Computed values

crystal & system & functional & remark & initial-state oxygen 1s core-electron binding energy minus its mean value in the film without defects [eV] & initial-state O 1s core-level binding energy shift relative to the same atom in the defect-free structure [eV] \\
\hline
a-InGaZnO4 (cooling rate 270 K/ps) & O atom (bonded to 1 Ga and 3 Zn; 2.69 Å from the defect) at interstitial H (charge +1; as a hydroxyl; nearest metals Ga at 2.3 Å, Zn at 2.5 Å, Zn at 2.7 Å, In at 2.8 Å and In at 3.5 Å) & r2SCAN & not checked against measurements; a learned potential made the glass; includes a lasting rearrangement of the glass; without the cell's charged background, about 0.2 eV higher per unit of positive charge; with the core hole its sign may differ & -0.31 & -0.02 \\